Calculated properties

TiVGe2Si2 in F222, -1.6% uniaxial strain along [100] / GGA-PBE / average volume per atom: 14.3 A^3/atom
CuAu-ordered Ga0.5Al0.5N / SevenNet-0+D3(BJ) (machine-learned potential) / average volume per atom: 10.9 A^3/atom
TaWReAsP2 in Cm / MACE-MPA-0 (machine-learned potential) / average volume per atom: 14.9 A^3/atom
AuCoAs2 in P-3m1, +3% biaxial strain in the (10-10) plane / LAK / average volume per atom: 18.0 A^3/atom